## Si/Ti-terminated (131) surface of C54-type TiSi2 with an adsorbed CH3O layer (lattice constants a < b < c), 1.11 nm² cell
RPBE//rev-vdW-DF2 results
remark: not checked against measurements; the surface itself rearranges
mean formation energy per adsorbate at 8.1 per nm², referenced to CH4(g), H2O(g) and H2(g): 0.79 eV

## CH2OH adsorbed on a (0001) ruthenium surface already carrying 1.3 ethylcyclopentadienyl ligands per square nanometer, 1.59 nm² cell
rev-vdW-DF2 results
remark: this method missed its lab check on clean surfaces; the clean surface's cell may differ in width
adsorption energy relative to that on the clean surface (positive = destabilized): 0.07 eV